First-principles data

HSE06 gives a substitutional Au impurity at the Si site (Au_Si) in amorphous silicon-oxygen (33.3 at.% Si and 66.7 at.% O) (mean of the individual site values) (remark: this method missed its lab check; a learned potential made the glass; HSE06 spreads holes too much in silica; often inside a band) a vertical level above valence band (charge -1 to -2) of 7.82 eV and a vertical level below conduction band (charge -1 to -2) of -0.32 eV.
HSE06 predicts that a substitutional Pb impurity at the Zr site (Pb_Zr) in amorphous zirconium-oxygen (33.3 at.% Zr and 66.7 at.% O) (mean of the individual site values) (remark: this method missed its lab check; a learned potential made the glass; only 1 of 6 sites gave a value) has a vertical level above valence band (charge 0 to +1) of -0.14 eV and a vertical level below conduction band (charge 0 to +1) of 5.42 eV.
HSE06 predicts that a substitutional As impurity at the Si site (As_Si) in amorphous silicon-nitrogen-oxygen (36.4 at.% Si, 18.2 at.% N and 45.5 at.% O) (mean of the individual site values) (remark: this method missed its lab check in oxides; a learned potential made the glass; HSE06 spreads holes too much in silica; often inside a band) has a vertical level above valence band (charge 0 to +1) of -0.01 eV and a vertical level below conduction band (charge 0 to +1) of 5.47 eV.
HSE06 predicts that B on Si's site in amorphous HfSiO4 (mean over sites) (remark: this method missed its lab check; a learned potential made the glass; only 3 of 6 sites gave a value) has a vertical level above valence band (charge -1 to 0) of 0.24 eV and a vertical level below conduction band (charge -1 to 0) of 5.67 eV.
HSE06 gives a substitutional Sn impurity at the Si site (Sn_Si) in a-Si3N4 (mean of the individual site values) (remark: this method missed its lab check in oxides; a learned potential made the glass; only 3 of 6 sites gave a value) a vertical level above valence band (charge 0 to -1) of 3.94 eV and a vertical level below conduction band (charge 0 to -1) of 0.31 eV.
HSE06 gives a substitutional S impurity at the O site (S_O) in amorphous aluminum-oxygen (40 at.% Al and 60 at.% O) (mean of the individual site values) (remark: this method missed its lab check; a learned potential made the glass) a vertical level above valence band (charge +2 to +1) of 4.93 eV, a vertical level below conduction band (charge +2 to +1) of 0.53 eV, a vertical level above valence band (charge +1 to 0) of 2.98 eV and a vertical level below conduction band (charge +1 to 0) of 2.48 eV.